{"compound": "NiAs-type MgTe", "space_group": "P63/mmc", "system": "(10-10) surface, ending in Te over 2 Mg", "method": "r2SCAN+rVV10", "outer atoms move out from slab middle (Te) [Å]": 0.06}
{"compound": "triclinic NaLuP2S6(-112) surface", "space_group": "P-1, no. 2", "system": "S (out of 3 S) termination above S, 2 S (out of 3 S) and S", "method": "r2SCAN", "outer atoms move out from slab middle (S) [Å]": -0.38}
{"compound": "tetragonal AlN(001) surface", "space_group": "P4_2/mnm, no. 136", "system": "AlN termination above AlN", "method": "r2SCAN", "outer atoms move out from slab middle (Al) [Å]": -0.17, "outer atoms move out from slab middle (N) [Å]": -0.01}
{"compound": "orthorhombic ZnInAlO4(001) surface", "space_group": "Cmcm, no. 63", "system": "a half-occupied layer of In termination above O", "method": "r2SCAN", "outer atoms move out from slab middle (In) [Å]": -0.27}
{"compound": "orthorhombic LaAu(110) surface", "space_group": "Cmcm, no. 63", "system": "La termination above Au", "method": "r2SCAN", "outer atoms move out from slab middle (La) [Å]": -0.22}
{"compound": "C4H6DyFO6", "space_group": "C2/m", "system": "(110) surface, ending in O over DyHO", "method": "r2SCAN+rVV10", "outer atoms move out from slab middle (O) [Å]": -0.34}
{"compound": "monoclinic Na2VO(P2O7)", "space_group": "P2_1/c, no. 14", "system": "(110) face, O termination above O and O", "method": "r2SCAN+U", "outer atoms move out from slab middle (O) [Å]": -0.05}
{"compound": "tetragonal V8Zn(101) surface", "space_group": "I4/mmm, no. 139", "system": "3 V termination above V2Zn", "method": "r2SCAN", "outer atoms move out from slab middle (V) [Å]": -0.12}